At the DFT-r2SCAN level, P$_{\mathrm{As}}$ (5-fold site) in HfZrGe$_{2}$As$_{2}$ (space group P4mm) (substituted fraction x = 1/8) shows a lattice parameter along the a axis of 3.664 Å, a length of lattice vector c of 8.304 Å, a ⟨d⟩ from the doped site to its 5 NNs of 2.740 Å and a volume change per atom of -0.622 %. According to DFT-r2SCAN, ZnMnAsO (space group P4/nmm) has a lattice parameter along the a axis of 3.911 Å and a length of lattice vector c of 9.352 Å.